DFT results

crystal  case  method  remark  result
H-covered diamond(111)  neutral Si atom on C's site, 0.88 nm² cell  ωB97M-V//r2SCAN+rVV10  r2SCAN+rVV10 missed its lab check  layer-8-to-surface segregation energy, negative if favored -1.66 eV; segregation energy E(L2) − E(L8) -1.35 eV; energy change on moving the substituent from the eighth atomic layer to the third (negative if favourable) -0.49 eV; segregation energy to the fourth atomic layer, referenced to the eighth layer (negative if favorable) -0.10 eV
clean GaAs(001)-c(4×4)β  neutral Te atom on As's site, 1.28 nm² cell  rev-vdW-DF2//r2SCAN+rVV10  r2SCAN+rVV10 missed its lab check; may include the trapping of the dopant's carrier  layer-8-to-surface segregation energy, negative if favored -0.54 eV; segregation energy from the eighth atomic layer to the second atomic layer (a fourfold site next to two anions) (negative if favourable) -0.27 eV; segregation energy from the eighth atomic layer to the second atomic layer (a threefold site next to one anion) (negative if favourable) -0.90 eV; segregation energy to the fourth atomic layer, referenced to the eighth layer (negative if favorable) -0.36 eV; energy change on moving the substituent from the eighth atomic layer to the sixth (negative if favourable) -0.12 eV